Sr4Mn3O10 (space group I4/mmm, #139) | r2SCAN+U | number of 3d electrons per manganese atom in filled states: 4.8 | VBM-referenced center of mass of the occupied Mn 3d partial DOS: -4.30 eV | number of 2p electrons per oxygen atom in filled states: 5.1 | VBM-referenced center of mass of the occupied O 2p partial DOS: -2.38 eV
C13H14ClN3O3 (space group P-1, #2) | r2SCAN+rVV10 | distance between the nearest carbon and chlorine atoms: 1.74 Å